At the HSE06 ΔSCF on r²SCAN geometries level, the Zr–H complex (Zr_La–H_i) in hexagonal La2O3 (#164) (charge -2, atom: Zr with 5 O at 2.06 to 2.22 Å, part of the defect) (remark: such values missed their lab check, which had only other elements) shows a Zr 3d binding energy minus that of zirconium substituting for lanthanum in charge state +1 of -2.23 eV.
At the r²SCAN ΔSCF level, Zr on Hf's site next to interstitial N in monoclinic HfO2 (P21/c) (charge +1, atom: Zr with 7 O at 2.12 to 2.23 Å and 1 N at 2.16 Å, part of the defect) (remark: such values missed their lab check, which had only other elements) shows a Zr 3d binding energy minus that of zirconium substituting for hafnium in charge state 0 of 0.00 eV, a Zr 3d initial-state CLS vs. Zr_Hf (q = 0) of 0.13 eV and a core-hole screening contribution to the Zr 3d binding-energy shift with respect to substitutional Zr_Hf with charge 0 of -0.13 eV.